First-principles data

We ran DFT (PBEsol) on rhombohedral InB3Sb2As2 (No. 160) and found that its frequency of the lowest Γ-point optical mode (negative values denote imaginary frequencies) is 39.34 cm^-1.

We ran PET-OMAD-S (machine-learned potential) on tetragonal NaIn3 (No. 139) and found that its frequency of the lowest Γ-point optical mode (negative values denote imaginary frequencies) is 80.75 cm^-1.

When trigonal Cd2OSe (No. 156) (at a pressure of 1 GPa) is calculated with DFT (r2SCAN), the frequency of the lowest Γ-point optical mode (negative values denote imaginary frequencies) is 31.90 cm^-1.

We ran hybrid DFT (HSE06) on orthorhombic TaPd5 (No. 65) (+2.4% biaxial strain parallel to (010), zero out-of-plane strain) and found that its frequency of the lowest Γ-point optical mode (negative values denote imaginary frequencies) is 66.69 cm^-1.

When CrB-type YGe (biaxially strained by +1.6% in the (001) plane) is calculated with DFT (PBEsol), the frequency of the lowest Γ-point optical mode (negative values denote imaginary frequencies) is 102.9 cm^-1.

We ran GFN1-xTB (tight binding) on SC16 GaAs (No. 205) (under uniaxial strain of +1% in the [001] direction) and found that its frequency of the lowest Γ-point optical mode (negative values denote imaginary frequencies) is 52.05 cm^-1.

When rhombohedral TiZrC2 (No. 166) is calculated with DFT (r2SCAN), the frequency of the lowest Γ-point optical mode (negative values denote imaginary frequencies) is 211.9 cm^-1, the ab-plane electron-phonon resistivity at room temperature is 17.24 uOhm cm, the c-axis electron-phonon resistivity at room temperature is 15.13 uOhm cm, the electron-phonon coupling constant λ is 0.225 and the electron MFP at room temperature is 18.38 nm.

We ran hybrid DFT (HSE06) on rhombohedral Ga2Al5As2Sb5 (No. 160) (under uniaxial strain of +1.2% in the [0001] direction) and found that its frequency of the lowest Γ-point optical mode (negative values denote imaginary frequencies) is 31.43 cm^-1.

When orthorhombic SrCaAu2Zn (No. 44) (under uniaxial strain of -1% in the [001] direction) is calculated with DFT (r2SCAN), the frequency of the lowest Γ-point optical mode (negative values denote imaginary frequencies) is 52.58 cm^-1.

We ran EAM (force field) on purple plague (AuAl2) (Fm-3m) (-1.5% biaxial strain in the (111) plane) and found that its frequency of the lowest Γ-point optical mode (negative values denote imaginary frequencies) is 155.4 cm^-1.

When orthorhombic Ca2MnO3 (No. 71) (using the Ca2CuO3 cell parameters) is calculated with CHGNet 0.3.0 (machine-learned potential), the frequency of the lowest Γ-point optical mode (negative values denote imaginary frequencies) is 67.08 cm^-1.

When orthorhombic B4AlSb3As2 (No. 44) (under uniaxial strain of +1.5% in the [001] direction) is calculated with PET-MAD-S 1.6 (machine-learned potential), the frequency of the lowest Γ-point optical mode (negative values denote imaginary frequencies) is 78.49 cm^-1.

When tetragonal Ga6P2As3Sb (No. 115) (+3% biaxial strain parallel to (001), zero out-of-plane strain) is calculated with GFN1-xTB (tight binding), the frequency of the lowest Γ-point optical mode (negative values denote imaginary frequencies) is 37.77 cm^-1.

When hexagonal NaAlPH (No. 186) is calculated with hybrid DFT (HSE06), the frequency of the lowest Γ-point optical mode (negative values denote imaginary frequencies) is 79.04 cm^-1.

We ran DFT (r2SCAN) on MoPt2-type VNi2 (+1.6% biaxial strain parallel to (010), zero out-of-plane strain) and found that its frequency of the lowest Γ-point optical mode (negative values denote imaginary frequencies) is 183.4 cm^-1.

When cubic Ba4Te3O (No. 221) is calculated with DFT (r2SCAN), the frequency of the lowest Γ-point optical mode (negative values denote imaginary frequencies) is -161.7 cm^-1 and the n_e − n_o is 0.000.